Computed values

1. Ag$_{5}$Sr (P6/mmm): r²SCAN+rVV10 volumetric mass density 8.19 g/cm³, signed distance to the hull of all other phases (positive above) -21 meV atom⁻¹, cohesion energy 3.13 eV per atom, electronic DOS g(E$_{F}$) 0.37 per eV per atom; vs experiment: density = 8.16 g/cm³ (hexagonal)
2. Ni$_{5}$Hf$_{3}$ (Cmcm): DFT (r2SCAN) volumetric mass density 12.05 g/cm³, signed distance to the hull of all other phases (positive above) 40 meV atom⁻¹, cohesion energy 5.78 eV per atom, electronic DOS g(E$_{F}$) 0.62 per eV per atom
3. PrCsSe$_{2}$ (R$\bar{3}$m): r²SCAN+rVV10 volumetric mass density 5.14 g/cm³, signed distance to the hull of all other phases (positive above) -121 meV atom⁻¹
4. Tl$_{2}$GeSe$_{3}$ (P$\bar{1}$): r²SCAN+rVV10 volumetric mass density 6.86 g/cm³, signed distance to the hull of all other phases (positive above) -2 meV atom⁻¹, cohesion energy 3.24 eV per atom; vs experiment: density = 6.81 g/cm³ (triclinic, X-ray density)
5. NiAs-type SnPt (P6$_{3}$/mmc): DFT (r2SCAN) volumetric mass density 12.84 g/cm³, signed distance to the hull of all other phases (positive above) -84 meV atom⁻¹, cohesion energy 5.08 eV per atom, electronic DOS g(E$_{F}$) 0.34 per eV per atom; vs experiment: density = 13.18 g/cm³ (niggliite, nickeline group)
6. Mo$_{12}$Gd$_{7}$TlO$_{48}$ (Cm): DFT (r2SCAN) volumetric mass density 4.57 g/cm³, signed distance to the hull of all other phases (positive above) 15 meV atom⁻¹, cohesion energy 6.00 eV per atom
7. VBaN$_{2}$ (Cmce): DFT (r2SCAN) volumetric mass density 5.43 g/cm³, signed distance to the hull of all other phases (positive above) 25 meV atom⁻¹, cohesion energy 5.35 eV per atom
8. HgTh$_{2}$ (I4/mcm): DFT (r2SCAN) volumetric mass density 12.42 g/cm³, signed distance to the hull of all other phases (positive above) -16 meV atom⁻¹, cohesion energy 4.32 eV per atom, electronic DOS g(E$_{F}$) 1.05 per eV per atom
9. Lu2Ni2Zn (Immm): DFT (r2SCAN) volumetric mass density 10.29 g/cm³, signed distance to the hull of all other phases (positive above) -19 meV atom⁻¹, cohesion energy 4.34 eV per atom, electronic DOS g(E$_{F}$) 0.51 per eV per atom
10. Cu3Sn (P63/mmc): DFT (r2SCAN) volumetric mass density 9.15 g/cm³, signed distance to the hull of all other phases (positive above) 25 meV atom⁻¹, cohesion energy 3.70 eV per atom, electronic DOS g(E$_{F}$) 0.24 per eV per atom; vs experiment: Cu3Sn (orthorhombic Cu3Ti type, Pmmn): density = 8.9 g/cm³
11. GaY$_{3}$C$_{3}$ (Pmma): r²SCAN+rVV10 volumetric mass density 5.03 g/cm³, signed distance to the hull of all other phases (positive above) 8 meV atom⁻¹, cohesion energy 6.16 eV per atom, electronic DOS g(E$_{F}$) 0.30 per eV per atom
12. ZnSrAsF (P4/nmm): DFT (r2SCAN) volumetric mass density 5.36 g/cm³, signed distance to the hull of all other phases (positive above) -17 meV atom⁻¹, cohesion energy 3.86 eV per atom
13. ordered Mg$_{0.8}$Cd$_{0.2}$Ag (P4/mmm): DFT (r2SCAN) volumetric mass density 6.85 g/cm³, signed distance to the hull of all other phases (positive above) 2 meV atom⁻¹, cohesion energy 2.41 eV per atom, electronic DOS g(E$_{F}$) 0.27 per eV per atom
14. Ga$_{2}$Ge$_{2}$O$_{7}$ (P2$_{1}$/c): r²SCAN+rVV10 volumetric mass density 5.05 g/cm³, signed distance to the hull of all other phases (positive above) 88 meV atom⁻¹, cohesion energy 4.99 eV per atom
15. beta-NaFeO2-type ZnGeN$_{2}$: r²SCAN+rVV10 volumetric mass density 6.12 g/cm³, signed distance to the hull of all other phases (positive above) -235 meV atom⁻¹, cohesion energy 4.23 eV per atom
16. gamma′-GaNi$_{3}$: DFT (r2SCAN) volumetric mass density 9.21 g/cm³, signed distance to the hull of all other phases (positive above) -23 meV atom⁻¹, cohesion energy 4.48 eV per atom, electronic DOS g(E$_{F}$) 0.52 per eV per atom
17. In$_{2}$Ag$_{2}$Se$_{3}$S (C2): DFT (r2SCAN) volumetric mass density 5.47 g/cm³, signed distance to the hull of all other phases (positive above) 1 meV atom⁻¹, cohesion energy 3.18 eV per atom
18. NiLi$_{2}$SiO$_{4}$ (Pmn2$_{1}$): DFT (r2SCAN) volumetric mass density 3.44 g/cm³, signed distance to the hull of all other phases (positive above) 41 meV atom⁻¹, cohesion energy 5.28 eV per atom
19. SnNi$_{4}$Sb$_{12}$ (Im$\bar{3}$): r²SCAN+rVV10 volumetric mass density 7.70 g/cm³, signed distance to the hull of all other phases (positive above) 67 meV atom⁻¹, cohesion energy 3.39 eV per atom, electronic DOS g(E$_{F}$) 0.55 per eV per atom
20. Hf2Cr2C3 (C2/m): r²SCAN+rVV10 volumetric mass density 10.08 g/cm³, signed distance to the hull of all other phases (positive above) 64 meV atom⁻¹, cohesion energy 6.88 eV per atom, electronic DOS g(E$_{F}$) 0.36 per eV per atom
21. WTi$_{2}$ (C2/m): DFT (r2SCAN) volumetric mass density 9.32 g/cm³, signed distance to the hull of all other phases (positive above) 75 meV atom⁻¹, cohesion energy 5.74 eV per atom, electronic DOS g(E$_{F}$) 1.45 per eV per atom
22. Al$_{4}$InAgSe$_{8}$ (F$\bar{4}$3m): DFT (r2SCAN) volumetric mass density 5.02 g/cm³, signed distance to the hull of all other phases (positive above) 39 meV atom⁻¹, cohesion energy 3.69 eV per atom
23. Au$_{3}$Sc$_{2}$Ca (P4/mmm): DFT (r2SCAN) volumetric mass density 9.65 g/cm³, signed distance to the hull of all other phases (positive above) 7 meV atom⁻¹, cohesion energy 4.25 eV per atom, electronic DOS g(E$_{F}$) 0.60 per eV per atom
24. PdSO3 (P21/m): r²SCAN+rVV10 volumetric mass density 4.44 g/cm³, signed distance to the hull of all other phases (positive above) 53 meV atom⁻¹, cohesion energy 4.20 eV per atom
25. TiPrSbO$_{6}$ (P312): DFT (r2SCAN) volumetric mass density 5.58 g/cm³, signed distance to the hull of all other phases (positive above) -3 meV atom⁻¹
26. NbCoO$_{4}$ (I4$_{1}$md): r²SCAN+rVV10 volumetric mass density 5.89 g/cm³, signed distance to the hull of all other phases (positive above) 66 meV atom⁻¹, cohesion energy 6.08 eV per atom
27. Ga$_{3}$PdSr (Cmcm): DFT (LDA) volumetric mass density 7.05 g/cm³, signed distance to the hull of all other phases (positive above) -30 meV atom⁻¹, electronic DOS g(E$_{F}$) 0.27 per eV per atom
28. Mn2Fe3Ga3 (Cm): DFT (r2SCAN) volumetric mass density 7.69 g/cm³, signed distance to the hull of all other phases (positive above) 72 meV atom⁻¹, cohesion energy 3.73 eV per atom, electronic DOS g(E$_{F}$) 0.52 per eV per atom
29. Sb$_{3}$AsS$_{6}$ (Pmc2$_{1}$): vdW-DF-cx volumetric mass density 4.57 g/cm³, signed distance to the hull of all other phases (positive above) 7 meV atom⁻¹
30. chalcopyrite MgGeP$_{2}$: optB86b-vdW volumetric mass density 2.97 g/cm³, signed distance to the hull of all other phases (positive above) 21 meV atom⁻¹; vs experiment: MgGeP2 (sphalerite, F-43m): density = 2.92 g/cm³ (298 K, X-ray)
31. Na2SiAs2 (Ibam): rev-vdW-DF2 volumetric mass density 3.10 g/cm³, signed distance to the hull of all other phases (positive above) -12 meV atom⁻¹
32. CuRbTe$_{2}$ (P2$_{1}$/c): r²SCAN+rVV10 volumetric mass density 5.22 g/cm³, signed distance to the hull of all other phases (positive above) 96 meV atom⁻¹, cohesion energy 2.99 eV per atom